Computed values

With DFT (LDA), we obtain for Rb2MgHgF6 [Fm-3m, #225] (remark: doubtful) a harmonic mean of the directional hole effective masses of 3.890 m₀.